Simulation summary

## YTa2Fe2 in I4/mmm, No. 139
r²SCAN results
interband ε2 averaged over 800–2500 nm: 34

## BaMg2Si2 in P21/m, No. 11
r²SCAN results
interband ε2 averaged over 800–2500 nm: 9.2

## Hf2IrPd in C2/m, No. 12
r²SCAN results
interband ε2 averaged over 800–2500 nm: 35

## NiRuIr in Ama2, No. 40
r²SCAN results
interband ε2 averaged over 800–2500 nm: 86

## Ti5P2Te4 in R-3m
r2SCAN+rVV10 results
interband ε2 averaged over 800–2500 nm: 36

## Cu2Ag7 in C2/m
r²SCAN results
interband ε2 averaged over 800–2500 nm: 5.6

## Zr2AsSe6 in C2/m
r2SCAN+rVV10 results
interband ε2 averaged over 800–2500 nm: 6.3

## Pt3Cu2Zn in P-3m1
r²SCAN results
interband ε2 averaged over 800–2500 nm: 30

## CsRu2O8 in R-3m, No. 166
r²SCAN results
interband ε2 averaged over 800–2500 nm: 0.01

## Y4CuC2S in P-6m2, No. 187
r²SCAN results
interband ε2 averaged over 800–2500 nm: 6.4

## Sc2RhPd5 in Pbam
r²SCAN results
interband ε2 averaged over 800–2500 nm: 24

## HfPd2Ga2 in Pmmn, No. 59
r²SCAN results
interband ε2 averaged over 800–2500 nm: 41